Simulation summary

Task: estimate the MACE-MPA-0 (machine-learned potential) result for Hf₃Fe₂Ni intermetallic (#123) (+3% uniaxial strain along [100]).
Answer: min. optical phonon freq. at Γ (imag. as negative) 53.75 1/cm

Q: What does r²SCAN give for RuSn₂ intermetallic (#140) (-1.6% biaxial strain in the (100) plane)?
A: The min. optical phonon freq. at Γ (imag. as negative) is 66.81 1/cm.

Q: What does PBEsol give for Zr₂FeHg intermetallic (#123)?
A: The min. optical phonon freq. at Γ (imag. as negative) is 84.41 1/cm.

Task: estimate the PBEsol result for the lithium silver bismuth fluoride Li₂AgBiF₆ (#146).
Answer: min. optical phonon freq. at Γ (imag. as negative) 68.27 1/cm, mean clamped-ion dielectric constant 3.093, directionally averaged long-wavelength refractive index 1.759 and birefringence (n_e − n_o) -0.032

Q: What does r²SCAN give for ScZrCoZn (P4mm) (+1.5% shear strain between [001] and [100])?
A: The min. optical phonon freq. at Γ (imag. as negative) is 135.8 1/cm.

Task: estimate the r²SCAN result for InCuSSe (#24).
Answer: min. optical phonon freq. at Γ (imag. as negative) 61.91 1/cm

Task: estimate the r²SCAN result for arsenopyrite-type RuSbTe.
Answer: min. optical phonon freq. at Γ (imag. as negative) 82.56 1/cm, κ_l,avg (300 K) 17.64 W/m·K and lattice thermal conductivity (κ_xx + κ_yy + κ_zz)/3 at 300 K with one isotope per element 18.85 W/m·K

Q: What does r²SCAN give for Cu₂CaSiSe₄ (#121)?
A: The min. optical phonon freq. at Γ (imag. as negative) is 38.89 1/cm.

Task: estimate the HISS result for the titanium silicide Ti₃Si (#223).
Answer: min. optical phonon freq. at Γ (imag. as negative) 104.2 1/cm

Q: What does PBEsol give for the cobalt boride CoB (#63) (+3.38% shear strain between [010] and [100])?
A: The min. optical phonon freq. at Γ (imag. as negative) is 202.8 1/cm.

Task: estimate the HSE06 result for In₂Al₂PAsSb₂ (#42).
Answer: min. optical phonon freq. at Γ (imag. as negative) 64.65 1/cm

Task: estimate the PBEsol result for Ir₂CuZn intermetallic (#99).
Answer: min. optical phonon freq. at Γ (imag. as negative) 110.9 1/cm, phonon resistivity ρ_ph perpendicular to c at T = 300 K 19.06 μΩ·cm, c-axis resistivity due to electron-phonon scattering at 300 K 24.98 μΩ·cm, λ_ep 0.459 and electronic mean free path at T = 300 K 6.043 nm

Q: What does PBEsol give for the aluminum gallium vanadium oxide AlGaV₂O₈ (#12)?
A: The min. optical phonon freq. at Γ (imag. as negative) is 169.3 1/cm.

Q: What does MEAM (force field) give for L10 PtV (+2% biaxial strain in the (001) plane)?
A: The min. optical phonon freq. at Γ (imag. as negative) is 311.5 1/cm.

Q: What does r²SCAN give for orthorhombic InYO₃ (+0.75% shear strain between [001] and [010])?
A: The min. optical phonon freq. at Γ (imag. as negative) is 46.83 1/cm, the mean clamped-ion dielectric constant is 4.222 and the directionally averaged long-wavelength refractive index is 2.055.

Task: estimate the MACE-MPA-0 (machine-learned potential) result for RhPt₅ intermetallic (#65) (+3% biaxial strain in the (010) plane, other dimensions held).
Answer: min. optical phonon freq. at Γ (imag. as negative) 82.21 1/cm